Computed values

- K$_{2}$YGaBr$_{6}$ [R3]: r2SCAN+rVV10 E$_{f}$ -1.74 eV per atom
- Ba$_{21}$Si$_{2}$O$_{5}$ [Fd$\bar{3}$m]: r2SCAN meta-GGA E$_{f}$ -1.06 eV per atom
- MoCrFe [R$\bar{3}$m]: r2SCAN meta-GGA E$_{f}$ 0.23 eV per atom
- Ba$_{2}$Pt$_{3}$AgSb$_{4}$ [P$\bar{4}$m2]: r2SCAN+rVV10 E$_{f}$ -0.83 eV per atom